Crystal	Symmetry	System	Functional	Workfunction [eV]
intermetallic La2Pd6In	P-3m1, no. 164	(10-11) surface plane, 7.7 Å thick film	r²SCAN	2.81